DFT results

Task: estimate the transition-state theory on r²SCAN+rVV10 result for the reaction Hf(NMe2)4 → Hf(NMe2)3* + NMe2* (Hf(NMe2)4 = tetrakis(dimethylamido)hafnium) at a full inhibitor layer of aniline (bound by aniline → C6H6N* + ½ H2; 2.7 per nm²) on clean tungsten (110) surface (supercell area 1.48 nm², p_gas = 10 Pa) (remark: not checked against measurements; the inhibitors move aside, over an unknown barrier; the product can fall back, so it assumes a further step that takes 1 s; with estimated vibrations).
Answer: log10 of net reaction events per site per second at 150 °C, disregarding competing reactions -13.6, log10 of net reaction events per site per second at 250 °C, disregarding competing reactions -13.7 and log10 of net reaction events per site per second at 350 °C, disregarding competing reactions -14.6

Q: What does transition-state theory on ωB97M-V//r²SCAN+rVV10 give for the reaction O-H* + HfCl4 → O-HfCl3* + HCl at a full inhibitor layer of hexafluoroacetylacetone (enol) (bound by Hhfac + OH* → C5HO2F6* + H2O; 2.5 per nm²), less one molecule per cell, on amorphous HfO2 with 6.7 OH per nm² (1.19 nm² cell, gas at 10 Pa) (remark: not checked against measurements; one patch of a glass that a learned potential made; the reference layer relaxed to a lower form; with estimated vibrations)?
A: The log10 of net reaction events per site per second at 150 °C, disregarding competing reactions is 1.7, the log10 of net reaction events per site per second at 250 °C, disregarding competing reactions is 3.9 and the log10 of net reaction events per site per second at 350 °C, disregarding competing reactions is 4.1.